When a freestanding sheet of Br2 Co1 S2 V1 is calculated with HSEsol (remark: doubtful), the work function is 5.24 eV.
We ran SCAN on monoclinic ordered In0.25Al0.75N (space group Cm) and found that its mean electron mass is 0.26 m_e.